Simulation summary

cyclo[CH(SiH2)CHCHCHCH] adsorbed on Si-terminated C49-TiSi2(021) (axes a < c < b) by rev-vdW-DF2 -> longest C–C bond in the adsorbed species 1.57 Å
Ru(acac)2(CO)2 adsorbed on Ru(0001) precovered with 12.6 Si per nm², 1.59 nm² cell, acac: acetylacetonate by rev-vdW-DF2 (remark: the surface itself rearranges; an adsorbed state may be short-lived; the layer has a lower arrangement that the search missed; the search may have missed a lower arrangement of the layer) -> longest C–C bond in the adsorbed species 1.51 Å, length of the longest Ru-O bond within the adsorbed species 2.07 Å, length of the longest C-O bond within the adsorbed species 1.28 Å, length of the longest Ru-C bond within the adsorbed species 1.87 Å